Simulation summary

At the r2SCAN meta-GGA level, an isolated sheet of Bi5SbTe3Se6 shows an enthalpy of mixing from the two-dimensional end members Bi5SbTe9 and Bi5SbSe9 of the same structure type of 22.18 meV per atom.

According to PET-OMat-S (machine-learned potential), an isolated sheet of Bi5SbTe8Se has an enthalpy of mixing from the two-dimensional end members Bi5SbTe9 and Bi5SbSe9 of the same structure type of 4.870 meV per atom.